Calculated properties

thermal ALD of Cu on Cu(111) using Cu(dmap)2 followed by SiH(CH<sub>3</sub>)<sub>3</sub> (doses: 10 Pa for 2 s then 100 Pa for 10 s, with 5 s purges, dmap: 1-dimethylamino-2-propoxide) was studied in a mean-field microkinetic model on rev-vdW-DF2 (worse than guessing on published processes) (remark: this model missed its lab check; depends on steps whose barriers are unknown; deposition by the precursor itself is probably false at low temperatures; the precursor already loosens a ligand as it lands; the model has no sink for the precursor's carbon, so any that stays limits growth; unlimited, CVD-like growth from an endless supply of gas), where its net Cu growth per cycle (100 °C) equals 1000 atoms/nm², its net Cu growth per cycle (200 °C) equals 14000 atoms/nm² and its net Cu growth per cycle (300 °C) equals 130000 atoms/nm².
Within HSE06 on r²SCAN geometries, an O atom (neighbours Ga at 1.84 Å (which has 4 O), Ga at 1.91 Å (5 O), In at 2.22 Å (5 O); 2.49 Å from the defect) at an O vacancy (charge 0; the missing O was bonded to 1 In and 2 Ga; nearest metals Ga at 1.5 Å, In at 1.9 Å, Ga at 2.4 Å, Ga at 3.3 Å and Ga at 3.7 Å) in amorphous mixed oxide of indium, gallium and zinc in the atomic proportions 2:3:1 (remark: such values missed their lab check; a learned potential made the glass) is found to have a quadrupole coupling C_Q of ¹⁷O of 5.48 MHz and a field-gradient asymmetry η of 0.01.
Within transition-state theory with Eckart tunneling on r²SCAN-D4//ωB97X-D3(BJ), the gas-phase protolysis MnCp2 + CH3C(O)OH → Mn(CH3C(O)O)Cp + CpH (remark: the same calculation in ωB97M-V missed its lab check on rates; a ground state's spin is unsure) is found to have a log10 of the rate constant in cm³ molecule⁻¹ s⁻¹ (100 °C, high-pressure limit) of -10.6, a log10 of the rate constant in cm³ molecule⁻¹ s⁻¹ (200 °C, high-pressure limit) of -11.4, a log10 of the rate constant in cm³ molecule⁻¹ s⁻¹ (300 °C, high-pressure limit) of -11.9 and a log10 of the rate constant in cm³ molecule⁻¹ s⁻¹ (400 °C, high-pressure limit) of -12.3.
Within RPBE//rev-vdW-DF2, N<sub>2</sub> adsorbed on the Rh(111) surface with 1.9 preadsorbed Cp ligands per nm² (1.57 nm² cell) (remark: the same calculation in rev-vdW-DF2 missed its lab check on clean surfaces) is found to have an adsorption energy (negative if bound) of -0.14 eV.
one additional Ga atom in a low-density amorphous SiO<sub>2</sub> network (charge +2, mean over cells' lowest sites) was studied in r2SCAN meta-GGA (remark: this method missed its lab check; the glass is a bond-switching model), where its distance from Ga to its nearest atom equals 2.03 Å.
the conversion of [MoO<sub>3</sub>(OH)]⁻ and C<sub>4</sub>H<sub>6</sub>O<sub>5</sub> into [MoO<sub>2</sub>(C<sub>4</sub>H<sub>4</sub>O<sub>5</sub>)(OH)(H<sub>2</sub>O)]⁻ in water (ligand, in any protonation state: L-malate) was studied in r²SCAN-D4/SMD//B3LYP-D4 with no outer waters (remark: not checked against measurements, and ωB97M-V/SMD's mean absolute error on binding constants is 9.3 log units), where its log10 of the equilibrium constant at 25 °C equals 4.0.
The reaction Mg* + 2 F* + 2 CH3OH(g) → Mg vacancy + Mg(OCH3)2(g) + 2 HF(g) at a top Mg atom (originally bonded to 5 F) on MgF2(110) (1.58 nm² cell) was studied in r²SCAN+rVV10 (remark: this method missed its lab check on which materials etch), where its overall reaction energy per atom removed equals 7.56 eV.
Within RPBE//rev-vdW-DF2, the reaction SiH4* → SiH3* + H* on Si-terminated TaSi2(10-12) precovered with 6.5 I per nm² (1.53 nm² cell) (remark: not checked against measurements; the surface itself rearranges; an adsorbed state may be short-lived; the layer rearranges into a higher form than its reference, and a lower one may exist; the search may have missed a lower arrangement of the layer) is found to have a reaction energy (each species adsorbed separately) of 1.33 eV.
Within r²SCAN-D4/SMD//B3LYP-D4, F⁻ attack on the Si-Si bond of SiH<sub>3</sub>-SiH<sub>3</sub> in aqueous solution (silicon cluster model) (4 further explicit waters, etchant at 1 mol/L, associative path) (remark: this method missed its lab check; the change with temperature is unreliable; rough, as its top isn't a saddle) is found to have a log10 of the Eyring rate per bond in s⁻¹ (80 °C, 1 mol/L of etchant) of -1.6.
The As<sub>Si</sub>–Al<sub>Si</sub> pair in low quartz (SiO<sub>2</sub>) (net spin 1 μB at charge +1 and 0 μB at charge 0) was studied in HISS (remark: the carrier changes its orbital on the way; from an extrapolated curve; such barriers missed their lab check, and real ones can be far lower), where its classical capture barrier from the configuration-coordinate curves (hole capture at charge 0) equals 0.03 eV.
Within HSE06 on r²SCAN+rVV10 geometries, the (010) 180° domain wall in orthorhombic Pca21 HfO<sub>2</sub> (with the tetragonal pattern kept and the polar layers shifted by half a cell, strained across the polar axis by +1.5% along a and 0% along b) (remark: not checked against measurements) is found to have a wall energy of 328.4 mJ/m².
one Bi adatom at the triangular-microfaceted B step of the Hf(0001) surface was studied in RPBE (remark: the same calculation in r2SCAN+rVV10 missed its lab check on barriers), where its hopping barrier on the upper terrace equals 0.138 eV and its Ehrlich-Schwoebel barrier by exchange (descent saddle less terrace saddle) equals 0.177 eV.
SnSSe over SnSe<sub>2</sub> (Se, Sn and S planes from the bottom up) at the AbC AbC/AbC BcA midpoint stacking (sites lettered from the bottom, anions in capitals, strained to a common lattice) was studied in DFT-LDA (remark: not checked against measurements), where its energy relative to AbC AbC stacking equals 38.89 meV per unit cell, its interlayer spacing between the facing atomic planes equals 3.019 Å and its electrostatic potential step (vacuum above minus below) equals -292.3 mV.
Within r2SCAN meta-GGA, an ordered alloy with Rh substituting for 1 of 16 W atoms in W in Im-3m, no. 229 (neutral W15Rh cell of symmetry Pm-3m) (remark: good to about 1 Å³) is found to have a volume change per Rh atom (from the pure host) of -1.6 Å³.
Within HISS, a Ga vacancy decorated with 3 H atoms near the Al<sub>2</sub>O<sub>3</sub>/GaN(0001) interface (0.8 Å into the GaN from interface 1, the Ga face, (0001), of GaN against Al2O3) (remark: one site in one model; shallow levels aren't counted; the defect moves or rebonds away from this site; includes a wider rearrangement of the stack; its depth differs with its charge) is found to have a stable charge with the Fermi level at the VBM of GaN of 6 e and a stable charge with the Fermi level at the CBM of GaN of 0.00 e.
Within r2SCAN meta-GGA, a Ga vacancy near the interface of SiO2 on the polar faces of GaN (6.0 Å into the GaN from interface 1, the Ga face, (0001), of GaN against SiO2, at a site bonded to 4 N, Fermi level at the VBM of GaN, against α-Ga) (remark: one site in one model; the defect moves or rebonds away from this site; not checked against measurements) is found to have a formation energy (charge +2) of 6.96 eV and a formation energy (charge +1) of 7.26 eV.